Simulation summary

Ca4IrIn [C2/c] | r²SCAN | V_zz(Ir): -39.9 ×10²¹ V/m² | asymmetry parameter of the electric field gradient at Ir: 0.07 | absolute value of the nuclear quadrupole coupling constant of iridium: 787 MHz | frequency of the uppermost Ir NQR line: 394 MHz
Cs2US2Cl2 [I4/mmm, no. 139] | r2SCAN+rVV10 | V_zz(Cs): -3.20 ×10²¹ V/m² | asymmetry parameter of the electric field gradient at Cs: 0.03 | absolute value of the nuclear quadrupole coupling constant of cesium: 0.266 MHz | frequency of the uppermost Cs NQR line: 0.057 MHz | V_zz(S): -0.41 ×10²¹ V/m² | asymmetry parameter of the electric field gradient at S: 0.05
lanthanum iridium carbide (LaIrC2) [Cc, no. 9] | r²SCAN | V_zz(Ir): 55.8 ×10²¹ V/m² | asymmetry parameter of the electric field gradient at Ir: 0.21
strontium europium manganese oxide (SrEuMnO4) [I4mm, no. 107] | r2SCAN+U | V_zz(Sr): -3.91 ×10²¹ V/m² | absolute value of the nuclear quadrupole coupling constant of strontium: 28.8 MHz | frequency of the uppermost Sr NQR line: 4.80 MHz | V_zz(Mn): 3.19 ×10²¹ V/m² | absolute value of the nuclear quadrupole coupling constant of manganese: 25.4 MHz | frequency of the uppermost Mn NQR line: 7.63 MHz
V2MoPt [P4/mmm] | r²SCAN | V_zz(Pt): 18.7 ×10²¹ V/m² | asymmetry parameter of the electric field gradient at Pt: 0.00
francium silver gold chloride (Fr2AgAuCl6) [I4/mmm, no. 139] | r2SCAN+rVV10 | V_zz(Au): -3.96 ×10²¹ V/m² | asymmetry parameter of the electric field gradient at Au: 0.00
CaNiAuSi2 [I-4m2] | r²SCAN | V_zz(Si): -1.11 ×10²¹ V/m² | asymmetry parameter of the electric field gradient at Si: 0.33
intermetallic NiRh4Pt4 [I4/mmm, no. 139] | r²SCAN | V_zz(Rh): -0.29 ×10²¹ V/m²
Y3Ir2Sn4 [C2/m] | r²SCAN | V_zz(Ir): 12.5 ×10²¹ V/m² | asymmetry parameter of the electric field gradient at Ir: 0.65 | absolute value of the nuclear quadrupole coupling constant of iridium: 247 MHz | frequency of the uppermost Ir NQR line: 132 MHz
BaHgSn2Br8 [P-1] | r2SCAN+rVV10 | V_zz(Hg): -38.6 ×10²¹ V/m² | asymmetry parameter of the electric field gradient at Hg: 0.33
Sr2IrZn3 [Fmmm] | r²SCAN | V_zz(Ir): 15.6 ×10²¹ V/m² | asymmetry parameter of the electric field gradient at Ir: 0.36 | absolute value of the nuclear quadrupole coupling constant of iridium: 307 MHz | frequency of the uppermost Ir NQR line: 157 MHz
AuSbSe3 [C2/m, no. 12] | r2SCAN+rVV10 | V_zz(Au): 15.1 ×10²¹ V/m² | asymmetry parameter of the electric field gradient at Au: 0.33 | absolute value of the nuclear quadrupole coupling constant of gold: 200 MHz | frequency of the uppermost Au NQR line: 102 MHz